First-principles data

Calculations on an unsaturated bond on a Si atom bonded to three other Si atoms, close to the interface of SiO2 on Si(001), model 3 (0.9 angstroms inside the silicon from interface 2) with r²SCAN (remark: one site in one model; shallow levels aren't counted) yield a thermodynamically stable charge state with the Fermi level at the Si valence band maximum of 0.00 e and a thermodynamically stable charge state for EF at the Si CBM of -1 e.